DFT results

Crystal	Space group	Theory	Result
LaGaN	No. 63	r²SCAN	small-sphere absorption in water over the 400–700 nm range 21 μm²/μm³; small-sphere absorption in water over the 700–1350 nm range 9.9 μm²/μm³
ZrTi2NiPd3As4	Pm	r²SCAN	principal EFG component Vzz at the Zr site -2.33 ×10²¹ V/m²; (Vxx − Vyy)/Vzz at the Zr site 0.23; Zr quadrupolar coupling constant CQ (absolute value) 9.90 MHz; highest nuclear quadrupole resonance frequency of zirconium 2.94 MHz; principal EFG component Vzz at the Ni site 3.69 ×10²¹ V/m²; (Vxx − Vyy)/Vzz at the Ni site 0.12